Formula, Symmetry, System, Method, Density of states within about 0.2 eV of the Fermi level [states/eV per atom]
monoclinic Ga3AlAs2Bi2, Pm, (001) in-plane biaxial strain of +2%, DFT-PBEsol, 0.094